Computed values

With HSE06 ΔSCF on r2SCAN+rVV10 geometries, we obtain for a C atom (bonded to 3 H and C) of intact adsorbed acetic acid on bare Ge(100), with buckled dimers (p(2×2)) (coverage 0.78 per nm²) (remark: less sure, as electrons probably drifted into a level that the hole pulls down) a core-level C 1s binding energy (from the vacuum level of the adsorbate-free surface, calibrated to one measured line) of 291.19 eV. Calculations on acid hydrolysis of the In–As bond in the InAs cluster model In(OH)2(H2O)-AsH2 by aqueous H3O⁺ (hydrolytic pathway, 1 M etchant, 3 added explicit waters) with DLPNO-CCSD(T)/CBS//B3LYP-D4 plus ωB97M-V/SMD solvation (remark: this method missed its lab check; the change with temperature is unreliable; the metal has fewer neighbors than in many solids, so may react far more easily than its film; the metal may hold too few waters; ωB97M-V's barriers on metals are below measured ones) yield a log10 of the Eyring rate per bond in s⁻¹ (80 °C, 1 mol/L of etchant) of -3.5 and a log10 of the Eyring rate per bond in s⁻¹ (160 °C, 1 mol/L of etchant) of -0.5. With LAK on r2SCAN geometries, we obtain for a Ga atom (bonded to 4 O; 3.02 Å from the defect) at interstitial H (charge -1; as H on metal; nearest metals Ga at 1.5 Å, Zn at 2.6 Å, Ga at 3.0 Å, Ga at 3.0 Å and Ga at 3.1 Å) in a-InGaZnO (In:Ga:Zn = 1:3:2) (remark: such values missed their lab check; a learned potential made the glass; usually not the lowest form at this charge) a quadrupole coupling C_Q of ⁷¹Ga of 21.1 MHz. Calculations on the gas-phase dissociation P(O)H2⁺ → P(O)H⁺ + H with ωB97M-V//ωB97X-D3(BJ) (remark: not checked against measurements) yield a dissociation energy at 0 K of 3.39 eV. Calculations on the aqueous conversion of [In(NH3)(OH)(H2O)4]²⁺ (octahedral, singlet) to [In(NH3)(OH)(H2O)5]²⁺ (pentagonal bipyramidal, singlet) (balanced with H2O(l)) with ωB97M-V/SMD//B3LYP-D4 with 12 explicit outer waters and a learned potential's vibrations (remark: not checked against measurements; unsure by about 10 kJ/mol) yield a standard Gibbs energy change at 25 °C of 28.0 kJ/mol. With PBE0-D3(BJ)//ωB97X-D3(BJ), we obtain for dissociative electron attachment to gas-phase Sn(OAc) giving OAc⁻ and Sn (remark: not checked against measurements; an atom's spin-orbit lowering may be too small) a thermochemical threshold energy at 0 K of 0.88 eV. With ωB97M-V without VV10//ωB97X-D3(BJ), we obtain for gaseous Mo(NtBu)Br2 (name: dibromo(tert-butylimido)molybdenum) (remark: not checked against measurements) a mean static electronic polarizability of 22.0 Å³. Calculations on gaseous MoO2(HCOO)Br with ωB97X-D3(BJ) yield a dipole moment of 3.49 D. Calculations on a neutral Ga atom interacting with a neutral Tc atom in vacuum (lowest electronic state found, relative to the separated-atom limit) with scalar-relativistic MP2 (remark: not checked against measurements) yield an interaction energy (2.2 Å apart) of -0.647 eV. Calculations on randomly placed Rh vacancies in RhSi [Pnma, orthorhombic] (24% of Rh sites, equivalent to 12.0 per 100 total lattice sites) with PBEsol yield a density of 6.89 g/cm³ and a volume change from the perfect crystal with as many sites (uncertain by 0.5 points or more) of -5.2 %. With rev-vdW-DF2, we obtain for a single Ir adatom on Ir(111) with O preadsorbed at 9.7 × 10¹⁴ atoms/cm² (lateral cell area: 1.03 nm²) (remark: the layer rearranges into a higher form than its reference, and a lower one may exist; the search may have missed a lower arrangement of the layer) a shortest bond from adsorbate Ir to surface Ir of 2.53 Å. Calculations on a substitutional Bi impurity at the Si site in 4H-SiC (4H polytype, Si(h) site, q = +1, no phonon-carrier scattering, defect concentration 1×10²⁰ cm⁻³) with HSE06 (partly with r2SCAN force constants) + T-matrix and Boltzmann transport (remark: the same calculation in r2SCAN missed its lab check on dopants that give free carriers; the defect's scattering is probably a little low; from a small supercell, whose images affect the defect strongly) yield a mean phonon-defect scattering rate (2 THz) of 6.4 ns⁻¹, a mean phonon-defect scattering rate (3 THz) of 180 ns⁻¹, a mean phonon-defect scattering rate (4 THz) of 630 ns⁻¹, a mean phonon-defect scattering rate (6 THz) of 82 ns⁻¹, a mean phonon-defect scattering rate (8 THz) of 65 ns⁻¹ and a mean phonon-defect scattering rate (12 THz) of 75 ns⁻¹. With B3LYP-D4/C-PCM, we obtain for the second intermediate in the aqueous cleavage of the Si-Si bond of Si(AsH2)(SiH3)(OH)-SiH3 (a cluster model of silicon with arsenic) by OH⁻ (3 further explicit waters, etchant at 1 mol/L, associative path; at this point: with the bond broken and a new group on the center) a Si-Si distance (bond to the leaving group) of 4.119 Å. With scalar-relativistic Hartree-Fock, we obtain for a neutral Na atom interacting with a neutral P atom in vacuum (lowest electronic state found, classical scattering, repulsive part of the potential, vs. center-of-mass energy) (remark: not checked against measurements) a momentum-transfer cross section (at 100 eV) of 2.43 Å², a momentum-transfer cross section (at 300 eV) of 1.35 Å², a momentum-transfer cross section (at 1000 eV) of 0.595 Å² and a momentum-transfer cross section (at 3000 eV) of 0.234 Å². With ωB97M-V//r2SCAN+rVV10, we obtain for the reaction Hf* + 4 F* + 3 Ga(NMe2)3(g) → Hf vacancy + HfF(NMe2)3(g) + 3 GaF(NMe2)2(g) at a top Hf atom (originally bonded to 6 F) on HfF4(100) (1.52 nm² cell) (remark: r2SCAN+rVV10 missed its lab check on which materials etch) an overall reaction energy per atom removed of 5.02 eV. Calculations on HNMe2 adsorbed on bare TiN(100) (coverage 0.86 × 10¹⁴ cm⁻², molecular state) with r2SCAN+rVV10 yield a deformation energy of the surface of 0.08 eV, a deformation energy of the adsorbate of 0.02 eV, an interaction energy of the deformed adsorbate and surface of -1.25 eV and a nonlocal dispersion term of the adsorption energy of -0.33 eV.